Task: estimate the Tersoff (force field) result for zinc-blende GaAs in F-43m (+1% biaxial strain in the (110) plane).
Answer: energy relative to the unstrained cell 1.929 meV/atom and mean in-plane stress, positive in tension 1.365 GPa